First-principles data

Task: estimate the r2SCAN meta-GGA result for the (201) face of Fe₅Ni₃ (Cmmm).
Answer: surface energy 2.52 J/m²

Q: What does r2SCAN+U+rVV10 give for the (010) surface of CrOF (Pmn21)?
A: The surface energy is 1.01 J/m².

Q: What does r2SCAN meta-GGA give for the (301) face of Pr₂HoSi₂ (P4/mbm)?
A: The surface energy is 1.22 J/m².

Task: estimate the r2SCAN+rVV10 result for the (010) face of ScZr₂N₃ (Immm).
Answer: surface energy 1.86 J/m²

Task: estimate the r2SCAN meta-GGA result for the (101̄4) face of Sc₄TeS₂ (R3̄m).
Answer: surface energy 0.82 J/m²

Q: What does r2SCAN meta-GGA give for the (011̄2) face of V₂C (P3̄m1)?
A: The surface energy is 2.90 J/m².

Q: What does r2SCAN+rVV10 give for the (0001) surface of Sb3AsTe3 (R-3m)?
A: The surface energy is 0.17 J/m².

Task: estimate the r2SCAN meta-GGA result for the (11-1) surface of Bi7Al8W(BO3)16 (C2).
Answer: surface energy 0.93 J/m²

Q: What does r2SCAN+rVV10 give for the (111̄) face of YSb₁₅Br₄₈ (Cm)?
A: The surface energy is 0.17 J/m².

Q: What does r2SCAN meta-GGA give for the (121) face of MgInGaO₄ (Imma)?
A: The surface energy is 1.55 J/m².

Q: What does r2SCAN+rVV10 give for the (112) face of LaNi₂In₂ (I4/mmm) (without spin polarization)?
A: The surface energy is 1.13 J/m².

Task: estimate the r2SCAN meta-GGA result for the (0001) face of Hf₃OsCu₂ (P3̄m1).
Answer: surface energy 1.92 J/m²

Task: estimate the r2SCAN+rVV10 result for the (310) face of Au₂GeSe₂S (Cmc2₁) (remark: perhaps lowered by a distortion).
Answer: surface energy 0.25 J/m²

Q: What does r2SCAN meta-GGA give for the (100) surface of Ti4N5 (I4/m)?
A: The surface energy is 1.47 J/m².

Task: estimate the r2SCAN+rVV10 result for the (20-3) surface of MnGa15Bi8P8 (C2).
Answer: surface energy 0.71 J/m²

Q: What does r2SCAN meta-GGA give for the (010) surface of Nb5GaC2 (Immm)?
A: The surface energy is 2.32 J/m².

Q: What does r2SCAN meta-GGA give for the (10-11) surface of MgB9N (R-3m)?
A: The surface energy is 2.78 J/m².

Q: What does r2SCAN meta-GGA give for the (013) face of V₅AlC₂ (Immm)?
A: The surface energy is 2.61 J/m².

Q: What does r2SCAN+rVV10 give for the (321) surface of CsCl-type LaTl (Pm-3m)?
A: The surface energy is 0.95 J/m².

Task: estimate the r2SCAN meta-GGA result for the (110) surface of Ti3Ge (I-4).
Answer: surface energy 1.81 J/m²

Task: estimate the r2SCAN+rVV10 result for the (112̄0) face of Y₃Pd₂ (R3̄).
Answer: surface energy 1.27 J/m²

Q: What does r2SCAN meta-GGA give for the (130) face of La₃Ni₂Si₃ (Cmcm) (without spin polarization)?
A: The surface energy is 1.00 J/m².

Task: estimate the r2SCAN meta-GGA result for the (101̄3) face of CsCu₃S₂ (P3̄m1).
Answer: surface energy 0.35 J/m²

Task: estimate the r2SCAN+rVV10 result for the (201̄) face of Ag₂HfTe₃ (C2/m).
Answer: surface energy 0.28 J/m²